{"formula": "hydroxylated α-cristobalite SiO2(101) (single silanols, 4.9 OH/nm²)", "case": "band of the bend of CH bonded to two C and Hf (the 4th highest in wavenumber of 4 such; 4 modes per cell) at the reacting site after the step O-H* + Hf(MeCp)2Me(OMe) → O-Hf(MeCp)2Me* + MeOH, 1.6 nm² cell", "xc": "r2SCAN+rVV10", "remark": "not checked against measurements; the product may have lower forms", "IR intensity per cell from the dynamic dipole normal to the surface [km/mol]": 30}
{"formula": "H/Si(110) (H-capped everywhere but the reacting site)", "case": "band of the bend of SiH bonded to three Si (8 modes per cell) beside the reacting site before the step GaCl3(g) → GaCl2* + Cl* (at two bonded surface atoms (bare Si and bare Si)), 1.3 nm² cell", "xc": "r2SCAN+rVV10", "remark": "not checked against measurements", "IR intensity per cell from the dynamic dipole normal to the surface [km/mol]": 4.6}
{"formula": "(0001) surface of β-Si3N4 bearing 6.0 NH2 and 6.0 NH per square nanometer", "case": "band of the N-H stretch of weakly hydrogen-bonded NH bonded to two Si (2 modes per cell) at the reacting site before the step N-H* + SiCl4 → N-SiCl3* + HCl, 1.5 nm² cell", "xc": "r2SCAN+rVV10", "remark": "not checked against measurements", "IR intensity per cell from the dynamic dipole normal to the surface [km/mol]": 22}
{"formula": "a-InGaZnO4 with 6.9 surface OH sites per nm²", "case": "band of the O-H stretch of hydrogen-bonded OH bonded to Ga and In (one mode per cell) at the reacting site before the step O-AlCl2* + H2O → O-AlCl(OH)* + HCl (earlier: AlCl3 monomer binds at O-H and loses Cl as HCl), 1.2 nm² cell", "xc": "r2SCAN+rVV10", "remark": "not checked against measurements; one small patch, and a learned potential made the glass", "IR intensity per cell from the dynamic dipole normal to the surface [km/mol]": 15}